Calculated properties

According to GGA-PBEsol, Al6N5P (space group P3m1) has an electronic density of states near the Fermi level (within about 0.4 eV) of 0.080 states/eV per atom.
At the GGA-PBE level, a neutral Mg-site vacancy (V_Mg) (site 7 of 7) in Mg14HfSn (space group Amm2) (32-atom supercell) shows an electronic density of states near the Fermi level (within about 0.4 eV) of 0.494 states/eV per atom.
At the GGA-PBEsol level, a neutral Pd-site vacancy (V_Pd) in Ag3Pd (space group Pm-3m) (32-atom supercell) shows an electronic density of states near the Fermi level (within about 0.4 eV) of 0.282 states/eV per atom.
At the r²SCAN level, ordered BePbAs0.5P1.5 (space group R3m) shows an electronic density of states near the Fermi level (within about 0.4 eV) of 0.079 states/eV per atom.
At the GGA-PBEsol level, a Sb-for-Mg substitution (Sb_Mg) (9-fold site) in Li2Mg3As2Se (space group P4/mmm) (16.7% Sb-doped) (remark: doubtful) shows an electronic density of states near the Fermi level (within about 0.4 eV) of 0.140 states/eV per atom.
At the LAK level, a Zn-for-Al substitution (Zn_Al) (site 3 of 6) in Al3N2P (space group P3m1) (1 in every 18 substituted) shows an electronic density of states near the Fermi level (within about 0.4 eV) of 0.058 states/eV per atom.
At the GGA-PBEsol level, a neutral Sb-site vacancy (V_Sb) in Mo6GaSb (space group Pm-3) (32-atom supercell) shows an electronic density of states near the Fermi level (within about 0.4 eV) of 0.520 states/eV per atom.
At the GGA-PBEsol level, a neutral C-site vacancy (V_C) (next to 6 Ta) in ZrTa3C4 (space group Pm-3m) (32-atom supercell) shows an electronic density of states near the Fermi level (within about 0.4 eV) of 0.294 states/eV per atom.